Simulation summary

Within optB88-vdW//rev-vdW-DF2, the surface step SiHCl3* → SiHCl2* + Cl* on the Ni termination of δ-Ni2Si(100) (cell axes b < a < c) covered beforehand with 2.9 CH2CHCH2 per nm² (slab cell with a surface area of 1.05 nm²) (remark: the same calculation in rev-vdW-DF2 missed its lab check on clean surfaces' barriers; the barrier may be too high, as the path starts above the reactants' lowest state; the layer rearranges into a higher form than its reference, and a lower one may exist) is found to have a transition-state energy relative to the separately adsorbed products of 1.12 eV, an apparent activation energy relative to the gas-phase reactant of -0.23 eV and a change in apparent activation energy relative to the clean surface, both measured from the gas phase of 1.00 eV.